DFT results

Within r²SCAN, Ge3Si in R-3 is found to have a volume of 20.4 Å³/atom.
La2CoSb4 in P-4m2 was studied in r²SCAN, where its largest atomic moment equals 1.67 μB, its magnetisation equals 0.00 T, its size of the spin polarisation at Fermi level equals 0.00 % and its lead of parallel spins over the best other order equals -34 meV per magnetic atom.
MnCrSiO4 in Pnma was studied in r2SCAN+U, where its formation energy equals -2.41 eV/atom.
SrCuMoN3 in P2_1/c (spin-unpolarized) was studied in r²SCAN, where its volume equals 15.2 Å³/atom.
Within HSE, In6As10O23 in Cm is found to have a computed band gap of 2.38 eV.
The (100) face of TlGaAs2 in I-42d was studied in r2SCAN+rVV10, where its surface energy equals 0.65 J/m2.
Within r2SCAN+rVV10, Al2Se3 in P2_1/m is found to have a density of 3.69 g/cm³ and a cohesive energy of 4.04 eV/atom. In experiments on Al2Se3 (defect wurtzite, P63mc), the density is 3.91 g/cm³. In experiments on Al2Se3 (phase not stated), the cohesive energy is 3.93 eV per atom (heats of formation).
Within r2SCAN+rVV10, ScAlNb2Te6 in Imm2 is found to have a density of 6.02 g/cm³, an energy above competing phases of 41 meV/atom and a cohesive energy of 4.40 eV/atom.